Simulation summary

Compound; Symmetry; Case; Method; Result
Al₈Fe₄Th; I4/mmm, No. 139; -; DFT (r2SCAN); "mean Bader basin volume (Th) 22.0 Å³; mean Bader basin volume (Fe) 18.6 Å³; mean Bader basin volume (Al) 12.4 Å³"
ordered Ba₀.₅Ca₀.₅Rh₂; F4̄3m, No. 216; -; DFT (r2SCAN); "unscreened plasma energy of free electrons 4.30 eV; lowest plasmon 8.83 eV; plasmonic quality −ε1/ε2 at 633 nm 0.72; sunlight absorbed by an opaque piece 35 %; daylight through a 10 nm film 30 %; mean interband ε2 from 800 to 2500 nm 47"
AgPt₂Y₃; Cmmm, No. 65; -; DFT (r2SCAN); energy of formation -1.0 eV per atom
Mg₃Pd₁₂Pt; P4/mmm, No. 123; -; DFT (r2SCAN); "interband ε2 (3 eV) 11; interband ε2 (5 eV) 4.9"
Ca₃CuGa₃Si₂; P6̄2m, No. 189; -; DFT (r2SCAN); states at the Fermi level 0.18 per eV per atom
Zr6MoIr5; Cmmm; -; DFT (r2SCAN); volume 18 Å³ per atom
Ca₂Ge₄IrNi₃; P4̄m2, No. 115; 193Ir Mössbauer spectrum; DFT (r2SCAN); isomer shift against Ir metal (Ir) 0.02 mm/s
Br₆KTl₃; P2₁/c, No. 14; -; r2SCAN+rVV10; band centre from the valence band top (filled shells, Br 4p) -1.43 eV
Al₄CuSc; Cmcm, No. 63; -; DFT (r2SCAN); "reflectance (450 nm) 65 %; reflectance (550 nm) 63 %; reflectance (633 nm) 61 %; reflectance (650 nm) 61 %"
CaNi4Sn; F-43m; -; DFT (r2SCAN); "mean Bader charge (Ca) 1.25 e; mean Bader charge (Ni) -0.36 e; mean Bader charge (Sn) 0.18 e"
AmB₂O₆Sc; R3̄, No. 148; -; DFT (r2SCAN); "other spins edge below the valence band top 2.05 eV; other spins edge above the conduction band bottom 2.40 eV"
AsCoMn; P6̄2m, No. 189; -; DFT (r2SCAN); "site moments (Mn) 3.67 μB; site moments (Co) 0.73 μB"
Ca2Pd4Ga3; Cmce; -; DFT (r2SCAN); states at the Fermi level 0.38 per eV per atom
Pu2Ir3Al; R-3m; 193Ir Mössbauer spectrum; DFT (r2SCAN); isomer shift against Ir metal (Ir) 0.80 mm/s
Pt4Cu; I4/m; -; DFT (r2SCAN); energy of formation -0.1 eV per atom
As₂NiPdSr; P4/nmm, No. 129; -; DFT (r2SCAN); volume 19 Å³ per atom